Crystal, Functional, Remark, "Energy to replace one nickel atom with hafnium, using solid hafnium and ferromagnetic solid nickel as reservoirs [eV]", Segregation energy ΔE_seg referenced to a like site 4.0 Å beneath the surface (negative values favour this site) [eV]
Hf in place of one Ni atom in the top plane of the ferromagnetic Ni(111) surface, BEEF-vdW on rescaled rev-vdW-DF2 geometries, the same calculation in rev-vdW-DF2 missed its lab check on pure metals, -1.37, -0.23